{"formula": "YMg", "sg": "P4/nmm, tetragonal", "xc": "r2SCAN", "average Bader volume of Y [Å³]": 26.7, "average Bader volume of Mg [Å³]": 28.1}
{"formula": "WMoTe3Se", "sg": "P-6m2, hexagonal", "xc": "r2SCAN+rVV10", "average Bader volume of W [Å³]": 16.5, "average Bader volume of Mo [Å³]": 15.3, "average Bader volume of Te [Å³]": 29.4, "average Bader volume of Se [Å³]": 26.0}